| Compound | Case | Functional | Remark | Fermi contact hyperfine coupling of ⁴⁵Sc [MHz] | ⁴⁵Sc dipolar hyperfine coupling constant T (A∥ = a_iso + 2T) [MHz] |
|---|---|---|---|---|---|
| m-hafnium oxide | Zr substituting for Hf adjacent to Sc substituting for Hf, charge 0, spin 1/2, about C1 symmetry, nucleus: Sc with 7 O at 2.06 to 2.33 Å, part of the defect, 2.19 Å from the atom with the most spin | PBEsol on HSE06 geometries | transition-metal guests' couplings missed their lab check | -7.98 | -0.24 |